Calculated properties

We ran DFT (PBE) on AuCuSn2 (space group P-3m1) and found that its incompressibility is 76 GPa.
We ran DFT (PBE) on Al₂NiRu (space group P4/mmm, tetragonal) and found that its incompressibility is 175 GPa.
We ran PET-MAD-S 1.6 (machine-learned potential) on zinc-blende GaAs (space group F-43m) and found that its incompressibility is 63 GPa. Experiment gives it a bulk modulus of 75 GPa (cubic).
When Ga₂InSb₃ (space group P3m1, trigonal) is calculated with PET-OMat-S (machine-learned potential), the incompressibility is 39 GPa.
When Ag₃CaLi₂ (space group P3̄m1, trigonal) is calculated with PET-OMat-S (machine-learned potential), the incompressibility is 37 GPa.
We ran DFT (PBE) on InMo7 (space group Im-3m) and found that its incompressibility is 231 GPa.
When AsGaIn₂P₂ (space group Cm, monoclinic) is calculated with PET-OMAD-S (machine-learned potential), the incompressibility is 63 GPa.
When C₃Ge (space group P4̄m2, tetragonal) is calculated with DFT-LDA, the incompressibility is 282 GPa.